DFT results

Si2CN4 (space group Aea2), As on N's site, on the 8b site with 1 C neighbours at a mean 1.21 Å
functional: HSE06
remark: this charge state isn't settled
nearest-neighbour As–C distance, charge state +2: 1.91 Å
displacement of As from the lattice site in charge state +2: 1.41 Å
nearest-neighbour As–C distance, charge state +1: 1.82 Å
displacement of As from the lattice site in charge state +1: 1.17 Å
nearest-neighbour As–C distance, charge state 0: 1.76 Å
displacement of As from the lattice site in charge state 0: 0.98 Å

4H-carborundum, As at an interstitial site (Asᵢ)
functional: HSE06
remark: the guest may have taken a host atom's site; this charge state isn't settled
nearest-neighbour As–C distance, charge state +5: 1.90 Å
nearest-neighbour As–Si distance, charge state +2: 2.20 Å
nearest-neighbour As–Si distance, charge state +1: 2.20 Å
nearest-neighbour As–Si distance, charge state 0: 2.19 Å
nearest-neighbour As–Si distance, charge state -1: 2.19 Å